{"compound": "the gas-phase reaction Zn(NHtBu)2 → Zn(NH2)(NHtBu) + Me2C=CH2", "method": "ωB97M(2)//PBE0-D3(BJ)", "remark": "not checked against measurements", "reaction enthalpy at 298 K [kJ/mol]": 66.8}
{"compound": "gas-phase reaction MeCpH → cyclo[C(CH2)CHCHCHCH] + H2", "system": "MeCpH: 1-methylcyclopentadiene", "method": "rev-vdW-DF2//PBE0-D3(BJ)", "remark": "not checked against measurements", "reaction enthalpy at 298 K [kJ/mol]": 106.5}
{"compound": "the gas-phase reaction Si(NHMe)(NMe2)3 → SiH(NMe2)3 + HN=CH2", "method": "r²SCAN-D4//PBE0-D3(BJ)", "remark": "not checked against measurements", "reaction enthalpy at 298 K [kJ/mol]": 181.2}
{"compound": "gas-phase reaction C2H6 → 2 CH3", "method": "CCSD(T)//PBE0-D3(BJ)", "reaction enthalpy at 298 K [kJ/mol]": 372.4}
{"compound": "the gas-phase protolysis Ni(CH2CHCH2)Cp + HCl → NiCpCl + CH3CHCH2", "method": "r²SCAN-D4//ωB97X-D3(BJ)", "remark": "the same calculation in ωB97M-V missed its lab check on transition metals' reaction enthalpies", "reaction enthalpy at 298 K [kJ/mol]": -35.5}
{"compound": "silyl-transfer reaction GeCl₄ + SiH₄ → GeCl₃SiH₃ + HCl in the gas phase", "method": "ωB97M-V//ωB97X-D3(BJ)", "remark": "not checked against measurements", "reaction enthalpy at 298 K [kJ/mol]": 36.2, "Gibbs energy of reaction at 100 °C and 1 bar [kJ/mol]": 28.4, "Gibbs energy of reaction at 200 °C and 1 bar [kJ/mol]": 26.6, "Gibbs energy of reaction at 300 °C and 1 bar [kJ/mol]": 24.7, "Gibbs energy of reaction at 400 °C and 1 bar [kJ/mol]": 22.8}
{"compound": "gas-phase NH₃ activation by RhCl(PF₃)₂ through oxidative addition to yield RhH(NH₂)Cl(PF₃)₂", "method": "PBE0-D3(BJ)//ωB97X-D3(BJ)", "remark": "the same calculation in ωB97M-V missed its lab check on transition metals' reaction enthalpies", "reaction enthalpy at 298 K [kJ/mol]": 16.8}
{"compound": "gas-phase reaction Sb(OiPr)3 → Sb(OH)(OiPr)2 + propene", "method": "PBE0-D3(BJ)", "remark": "not checked against measurements", "reaction enthalpy at 298 K [kJ/mol]": 66.7, "reaction entropy at 298 K and 1 bar [J/(mol K)]": 187}
{"compound": "the gas-phase reaction CH3NHCH2CH2N(CH3)CH3 → CH3N(CH3)CHCH2 + CH3NH2", "method": "r²SCAN+rVV10//PBE0-D3(BJ)", "remark": "not checked against measurements", "reaction enthalpy at 298 K [kJ/mol]": 39.7}
{"compound": "the gas-phase reaction Cu(dmap)2 → Cu(dmap) + dmap", "system": "dmap: 1-dimethylamino-2-propoxide", "method": "r²SCAN-D4//PBE0-D3(BJ)", "remark": "not checked against measurements", "reaction enthalpy at 298 K [kJ/mol]": 362.9}
{"compound": "gas-phase addition of HCl to MoOCl₄ to form Mo(OH)Cl₅", "method": "PW6B95-D3(BJ)//ωB97X-D3(BJ)", "remark": "not checked against measurements", "reaction enthalpy at 298 K [kJ/mol]": 70.2}
{"compound": "gas-phase reaction Al(CH3)ClI → Al(CH3)I + Cl", "method": "r²SCAN+rVV10//PBE0-D3(BJ)", "remark": "not checked against measurements", "reaction enthalpy at 298 K [kJ/mol]": 482.0}
{"compound": "gas-phase reaction CH3N(CH3)CH2CHNCH3 → HN(CH3)2 + CH3NCCH2", "method": "PBE0-D3(BJ)", "remark": "not checked against measurements", "reaction enthalpy at 298 K [kJ/mol]": 98.4, "reaction entropy at 298 K and 1 bar [J/(mol K)]": 179}
{"compound": "gas-phase reaction SiH3(iBu) → SiH4 + Me2C=CH2", "method": "ωB97M(2)//PBE0-D3(BJ)", "remark": "not checked against measurements", "reaction enthalpy at 298 K [kJ/mol]": 102.8}
{"compound": "gas-phase reaction SiMe3(NMe2) + NH3 → SiMe3(NH2) + HNMe2", "method": "PBE0-D3(BJ)", "remark": "not checked against measurements", "reaction enthalpy at 298 K [kJ/mol]": 1.1, "reaction entropy at 298 K and 1 bar [J/(mol K)]": 24}
{"compound": "gas-phase reaction GeH3(SiMe3) → GeH2 + SiHMe3", "method": "CCSD(T)//PBE0-D3(BJ)", "remark": "not checked against measurements", "reaction enthalpy at 298 K [kJ/mol]": 162.9}